Computed values

At the vdW-DF2 level, HfI4 adsorbate on a clean RuO2(110) substrate (coverage 0.85 per nm², reacted: split into HfI3 (on O and Ru) and I (on Ru), 1 Hf-I bond opened) (remark: the same calculation in r2SCAN+rVV10 missed its lab check; other products may be lower) shows an adsorption energy with surface reaction, referenced to the gas-phase molecule (exothermic negative) of -4.09 eV.